C8H28F6N2O4V2 [P-1], at 0.5 GPa / rVV10 / magnetic moment: 0.04 Bohr magnetons per atom